Calculated properties

[r²SCAN] Ni4CuSb in C2/m: field gradient Vzz (Cu) = 4.60 ×10²¹ V/m², field gradient's asymmetry (Cu) = 0.46, quadrupole coupling size (Cu) = 24.5 MHz, highest NQR line (Cu) = 12.7 MHz, field gradient Vzz (Sb) = 7.36 ×10²¹ V/m², field gradient's asymmetry (Sb) = 0.45
[r²SCAN] Cs2NaInH6 in Fm-3m: bulk modulus = 24 GPa
[r²SCAN] CaFeAgP in P4/nmm: states at the Fermi level per eV per atom of its element (Ca 3d) = 0.33, states at the Fermi level per eV per atom of its element (Fe 3d) = 0.68, states at the Fermi level per eV per atom of its element (Ag 4d) = 0.026, states at the Fermi level per eV per atom of its element (P 3p) = 0.12
[r2SCAN+U+rVV10 shifted to the HSE06 gap] NaPbMnCl6 in C2: calculated onset above band gap = 0.14 eV, onset of direct absorption at 10 per μm = 1.66 eV, direct absorption at 589 nm = 14 per μm, efficiency of an ideal solar cell 0.5 μm thick by direct absorption = 28.1 %